Calculated properties

When trigonal barium silicide in P-3m1, No. 164 (+1.5% biaxial strain in the (11-20) plane) is calculated with MS1, the DOS within ~0.2 eV of EF is 0.198 states/eV per atom, the ⟨vF⟩ is 5.517 10⁵ m/s, the ΔE vs. the undeformed cell is 3.856 meV/atom and the average in-plane stress (σxx + σyy)/2 (tensile > 0) is 1.694 GPa. We ran PBEsol on As2 Au1 In1 in C2/m, No. 12 (-1.6% biaxial strain in the (001) plane) and found that its DOS within ~0.2 eV of EF is 0.236 states/eV per atom, its ⟨vF⟩ is 9.426 10⁵ m/s, its ΔE vs. the undeformed cell is 4.371 meV/atom and its average in-plane stress (σxx + σyy)/2 (tensile > 0) is -1.910 GPa.